Calculated properties

1. interstitial O at the asymmetric 35.4° grain boundary (1 -4 1)/(-11 -4 5) (Σ27) in bcc Mo, site ranked 27 of 87 from the most stable by a learned potential, 0.79 solute atoms per nm²: r2SCAN + Landauer transport (remark: this method missed its lab check on pure metals' clean boundaries) added area-specific resistance vs. the undoped boundary 0.067 fΩ m², resistance-area product 1.01 fΩ m², mean electron reflection probability for incidence from the (1 4̄ 1) grain 55.6 %, mean electron reflection probability for incidence from the (1̄1 4̄ 5) grain 54.9 %, Landauer conductance per unit cross-sectional area 0.5459 ×10¹⁵ S/m²
2. Zn-doped polar orthorhombic Hf₀.₅Zr₀.₅O₂ (Pca2₁) with Zn on 3.12% of cation sites and charge-compensating vacancies on 1.56% of O sites, zero stress, one Zr₁₆Hf₁₅ZnO₆₃ SQS supercell, coherent switching path through the t-phase: r2SCAN+rVV10 mean anion–cation relative displacement 0.535 Å, effective charge per anion over the polarization reversal path -1.96 e
3. Ru(cyclo[CCHCHCHCHCH])(chd) adsorbed on Ru(0001) precovered with 1.3 C6H6 per nm², 1.59 nm² cell, chd: 1,3-cyclohexadiene: RPBE//rev-vdW-DF2 (remark: the same calculation in rev-vdW-DF2 missed its lab check on clean surfaces) formation energy with Ru(s), CH₄(g) and H₂(g) as reference states 15.09 eV, shift in adsorption energy vs. the clean surface (positive if weaker) 0.84 eV
4. amorphous phase of In-Ga-Zn-O with 2:1:1 cation stoichiometry, O atom (bonded to 1 In, 1 Ga and 1 Zn; 3.90 Å from the defect) at an O vacancy (charge 0; the missing O was bonded to 2 In and 2 Zn; nearest metals Zn at 1.6 Å, Zn at 1.9 Å, In at 2.1 Å, In at 2.5 Å and Ga at 3.4 Å): DFT (r2SCAN) (remark: such values missed their lab check; a learned potential made the glass; the sign means little, as η is near 1) ¹⁷O C_Q 4.26 MHz, ηQ 0.90
5. amorphous In-Ga-O with In:Ga = 1:2, defect-free quenched configuration #2: LAK ΔSCF on r2SCAN geometries (remark: such values missed their lab check; a learned potential made the glass) change in mean BE(O 1s) − mean BE(In 3d) vs. crystalline In₂O₃ 0.21 eV, change in the average O 1s − Ga 2p binding energy difference relative to crystalline β-Ga₂O₃ -0.26 eV
6. a shorted capacitor of polar (Pca21) ZrO2 (001) between CoAl(110) electrodes, 8 cation planes thick, CsCl-type CoAl strained to fit the film, abrupt single-domain model, polarization counted from cubic fluorite, at the interface that the polarization points away from: r2SCAN+rVV10 (remark: not checked against measurements; the electrode is strained by up to 6.5%) areal density of O(film)–Al(electrode) contacts 11.3 per nm², smallest interatomic separation between film-side O and electrode-side Al 1.87 Å, mean interfacial bond length between film O and electrode Al 1.95 Å, areal density of O(film)–Co(electrode) contacts 7.5 per nm², smallest interatomic separation between film-side O and electrode-side Co 1.92 Å, mean interfacial bond length between film O and electrode Co 1.98 Å
7. hydroxylated monoclinic ZrO₂(1̄11) surface (4.5 bridging OH/nm²), C atom (in C5HF6O2; bonded to H and 2 C) of reacted hexafluoroacetylacetone (enol) (split into C5HF6O2 (on Zr) and H (on O)), coverage 0.75 × 10¹⁴ cm⁻²: PBEsol ΔSCF on r2SCAN+rVV10 geometries (remark: its lab check passed, but had no case like this; other products may be lower) C 1s core-level binding energy (CLBE, from the surface's pre-adsorption vacuum level, aligned to one measured peak) 290.10 eV
8. wurtzite ZnO [P6₃mc], H substituting for O (H_O), N_defect = 1e20 cm^-3, charge state +1, free-carrier scattering omitted: r2SCAN + T-matrix and Boltzmann transport (remark: this method missed its lab check on dopants that give free carriers; rough, as an atom is too loosely held to be harmonic) mean rate of pure mass-difference scattering of phonons by defects at 1.5 THz 0.039 ns⁻¹, mean rate of pure mass-difference scattering of phonons by defects at 2 THz 0.11 ns⁻¹, mean rate of pure mass-difference scattering of phonons by defects at 3 THz 0.90 ns⁻¹, mean rate of pure mass-difference scattering of phonons by defects at 4 THz 0.95 ns⁻¹
9. the 180° domain wall on (010) in polar orthorhombic (Pca21) Hf0.500Zr0.500O2, with the tetragonal pattern reversed and the polar layers in register, which is locally Pbca, one random arrangement of 168 sites: PBEsol on r2SCAN+rVV10 geometries (remark: not checked against measurements) wall energy -21 mJ/m², mean barrier for the wall to move one step, held flat (with oxygen crossing the cation plane) 232 mJ/m²
10. polar orthorhombic (Pca21) ZrO2 with Al on 3.12% of the cation sites, Gd on 3.12% of the cation sites and compensating vacancies on 1.56% of the O sites, stress-free, one quasi-random Zr30AlGdO63 cell, single domain, axis 1 the long one and 3 along the polarization as counted from fluorite: DFT-PBEsol (remark: not checked against measurements) elastic stiffness coefficient c11 (Voigt notation) 322 GPa, elastic stiffness coefficient c22 (Voigt notation) 362 GPa, elastic stiffness coefficient c33 (Voigt notation) 358 GPa, elastic stiffness coefficient c23 (Voigt notation) 124 GPa, elastic stiffness coefficient c13 (Voigt notation) 102 GPa, elastic stiffness coefficient c12 (Voigt notation) 131 GPa
11. TaF₅ adsorbed on the fluorinated α-Al₂O₃(0001) surface with a bridging F density of 15.3 nm⁻², associative (non-dissociative) adsorption at 0.73 nm⁻²: rev-vdW-DF2//r2SCAN+rVV10 (remark: not checked against measurements; counts from the monomer, though the vapour can be largely dimers) E_slab+ads − E_slab − E_ads,free -0.20 eV
12. YPt₂Sn [P6₃/mmc], r2SCAN-relaxed structure: DFT-PBEsol ballistic-limit conductance per cross-sectional area, current crossing the (0001) plane 0.363 ×10¹⁵ S/m², ballistic-limit conductance per cross-sectional area, current crossing the (101̄0) plane 0.589 ×10¹⁵ S/m², ballistic-limit conductance per cross-sectional area, current crossing the (112̄0) plane 0.571 ×10¹⁵ S/m², ballistic-limit conductance per cross-sectional area, current crossing the (101̄1) plane 0.562 ×10¹⁵ S/m²
13. neutral Mg atom interacting with a neutral Re atom in vacuum, pair energy minus the sum of the isolated-atom energies, lowest state found: scalar-relativistic CCSD(T) (remark: not checked against measurements; lacks spin-orbit coupling, which matters here) pair interaction energy at an interatomic distance of 1 Å 110.1 eV, pair interaction energy at an interatomic distance of 1.1 Å 72.06 eV, pair interaction energy at an interatomic distance of 1.2 Å 47.28 eV, pair interaction energy at an interatomic distance of 1.3 Å 31.73 eV, pair interaction energy at an interatomic distance of 1.4 Å 21.94 eV, pair interaction energy at an interatomic distance of 1.5 Å 15.15 eV
14. C in-diffusion at Si-terminated PtSi(011), axes b < a < c, 1.3 C atoms/nm², from its most stable site on the surface to that up to 2.37 Å deep: r2SCAN+rVV10 on rescaled rev-vdW-DF2 geometries (remark: not checked against measurements; the saddle leads to a state with a displaced host atom) overall activation barrier Ea (not ZPE-corrected) 1.44 eV
15. clean, 2×1-reconstructed (001) face of silicon, band of the bend of SiH bonded to C and two Si (mixed with the C-Si stretch of SiH3 bonded to C; skeletal bend at C bonded to four Si; the higher in wavenumber of 2 such; one mode per cell) at the reacting site after the step SiH4(g) → SiH3* + H* (at the two atoms of one dimer (bare Si and bare C)), lateral cell size 2.4 nm²: rev-vdW-DF2 (remark: not checked against measurements; the product may have lower forms) out-of-plane IR intensity per cell 22 km/mol
16. Al3Ni [Pnma], antisite disorder, long-range order parameter 0.75, where 1 is ordered and 0 random, atoms at rest, averaged over directions: LDA + Kubo-Greenwood on PBEsol geometries (remark: not checked against measurements) residual (zero-temperature) resistivity 55.9 μΩ-cm
17. OH-terminated amorphous HfO₂ (6.7 OH nm⁻²), reaction O-H* + HfCp(NMe2)3 → O-Hf(C5H5)(NMe2)2* + HNMe2 (HfCp(NMe2)3 = (cyclopentadienyl)tris(dimethylamido)hafnium) at a full inhibitor layer of 2,2,6,6-tetramethyl-3,5-heptanedione (enol) (bound by Hthd + OH* → C11H19O2* + H2O; 1.7 per nm²), lateral cell area: 1.19 nm²: HSE06-D3(BJ)//r2SCAN+rVV10 (remark: not checked against measurements; from a constrained structure, not a true saddle; one patch of a glass that a learned potential made) apparent activation energy relative to the separated reactants 3.65 eV, activation energy Ea referenced to the adsorbed state 4.44 eV, ΔETS, inhibited minus uninhibited surface, each at its best site 5.40 eV
18. quartz (SiO₂) [P3₂21], H–H defect pair (Hᵢ–Hᵢ), charge 0, atom: O with 2 Si at 1.60 to 1.62 Å, 2.2 Å from the defect: PBEsol ΔSCF on r2SCAN geometries (remark: such values missed their lab check) ΔEB(O 1s) relative to the perfect crystal -0.08 eV
19. phosphosilicate glass (P/Si molar ratio 0.125, simulated as Si₃₂P₄O₇₄), reaction Si-O + HCl → Si-Cl + H-O of one molecule with one Si-O bond, a single 1.63 Å bond, picked for its low product energy, between the attacked Si (bound to 4 O) and the leaving O (bound to 2 Si, bond angle 137°): r2SCAN+rVV10 (remark: barely checked against measurements; the glass is a bond-switching model; probably about 0.2 eV too low, to judge by coupled cluster on molecules; the starting state may be no true minimum) barrier height from the molecule's lowest-energy configuration adjacent to the bond 2.61 eV
20. zinc-blende BP, interstitial Ni (Niᵢ): DD-RSH-CAM Ni–B nearest-neighbour bond length for charge +1 2.05 Å, Ni–B nearest-neighbour bond length for charge 0 2.01 Å
21. AuCd-type MoPt, J ∥ [100] on (011), single crystal, Fuchs-Sondheimer-type diffuse surfaces with p = 0: r2SCAN + a Boltzmann size-effect model (remark: not checked against measurements; its bulk resistivity comes from a calculation that missed its lab check) 295 K resistivity of a 5 nm-thick film 22.0 μΩ-cm, 295 K resistivity of a 10 nm-thick film 19.0 μΩ-cm, 295 K resistivity of a 20 nm-thick film 17.5 μΩ-cm
22. the gas-phase protolysis Ru(EtCp)(dmpd) + CH3OH → Ru(CH3O)(EtCp) + Hdmpd, Hdmpd: 2,4-dimethyl-1,3-pentadiene, dmpd: 2,4-dimethylpentadienyl: PW6B95-D3(BJ)//ωB97X-D3(BJ) (remark: the same calculation in ωB97M-V missed its lab check on transition metals' reaction enthalpies) ΔH_rxn at 298 K 166.4 kJ/mol
23. R3m InGaZnO₄ with Nb substituted for 6.25% of the Ga atoms (7.7×10²⁰ cm⁻³), gallium and zinc occupying different crystal layers, neutral dopant superlattice, r2SCAN cell parameters of the undoped host, site symmetry m (Cs), SOC excluded: DFT (r2SCAN) (remark: not checked against measurements; another form is close in energy, and other methods may prefer it) Fermi level relative to the conduction band minimum in the rigid-band model of the undoped host with the same number of electrons 1.000 eV, N(EF) of the undoped host with rigid bands filled to the same electron concentration 1.5e+21 per eV per cm³
24. gas-phase dissociation GaH(OMe)⁺ → GaH⁺ + OCH3: ωB97M-V//ωB97X-D3(BJ) (remark: not checked against measurements) energy of dissociation at 0 K 3.60 eV
25. NH₃* dissociation into NH₂* + H* on the Rh(111) surface at an acac coverage of 1.9 nm⁻², 1.57 nm² cell, acac: acetylacetonate: RPBE//rev-vdW-DF2 (remark: any barrier to entering the layer is left out) transition-state energy referenced to the vapor-phase reactant 1.02 eV
26. SiHI₃* dissociation to SiHI₂* + I* over the Ru/Si-terminated CsCl-type RuSi(110) slab: harmonic transition-state theory on optB88-vdW//rev-vdW-DF2 (remark: the same calculation in rev-vdW-DF2 missed its lab check on barriers; it probably has a faster way to split; DFT didn't follow the whole path) log10(k1/s⁻¹), forward step, T = 200 °C 11.5, log10(k1/s⁻¹), forward step, T = 300 °C 11.7, log10(k1/s⁻¹), forward step, T = 400 °C 11.8, log10 of the reverse rate constant in s⁻¹ at 300 °C, per site at unit coverages -4.5, log10 of the fraction of gas-phase collisions with the surface that lead to reaction at 300 °C 0.0
27. F on O's site in amorphous In-Ga-Zn oxide (In:Ga:Zn = 2:1:3), at an O site originally bonded to Ga at 1.86 Å, Zn at 1.99 Å, Zn at 2.07 Å, In at 2.24 Å: HSE06 (relaxed in HSE06) (remark: a learned potential made the glass; not checked against measurements; one site in one model) reaction energy ΔE for V_O (charge 0) + ½F₂ → filled site (charge +1) with EF at the conduction band minimum (negative if favourable) -3.29 eV
28. low-density amorphous InGaZnO₄ (5.24 g/cm³), O atom (bonded to 2 Ga and 1 Zn at 1.83 to 1.97 Å), defect-free quenched configuration #5: LAK on r2SCAN geometries (remark: such values missed their lab check; a learned potential made the glass) ¹⁷O C_Q 4.47 MHz
29. the reaction AlF3* → AlF2* + F* on Al-terminated Al3Ti(110): rev-vdW-DF2 stretched Al-F bond length in the TS geometry (bond breaking) 3.01 Å, magnitude of the imaginary frequency at the transition state in the rigid-slab approximation 128 1/cm, q_ads(TS), net Bader charge -1.56 e, zero-point energy correction to the forward activation energy -0.03 eV
30. the reaction AlH3(N(CH3)3)* → AlH3* + N(CH3)3* on Al/Ni-terminated NiAl(110) precovered with 3.2 CH2CHCH2 per nm², 0.94 nm² cell: optB88-vdW//rev-vdW-DF2 (remark: the same calculation in rev-vdW-DF2 missed its lab check on clean surfaces' barriers; only an estimate, as no saddle converged; the clean surface's value is doubtful) change in transition-state energy from the clean surface, with both energies relative to the gas 0.01 eV
31. the aqueous cleavage of the B-O bond of [B(OH)3-OSiH3]⁻ (a cluster model of borosilicate glass) by acid hydrolysis with H3O⁺, 3 further explicit waters, etchant at 1 mol/L, dissociative path: DLPNO-CCSD(T)/CBS//B3LYP-D4 plus ωB97M-V/SMD solvation (remark: this method missed its lab check; the change with temperature is unreliable) log₁₀(k_TST/s⁻¹) per bond (80 °C, [etchant] = 1 M) 7.6, log₁₀(k_TST/s⁻¹) per bond (160 °C, [etchant] = 1 M) 8.6
32. clean AlN(11-20), reaction Zn (adatom) + Al (top layer) → Zn (top layer) + Al (adatom) (an adatom's exchange into the top layer), 1.07 nm² cell: r2SCAN+rVV10 (remark: not checked against measurements) activation energy 2.72 eV, ΔE‡_rev (referenced to an intermediate) 0.38 eV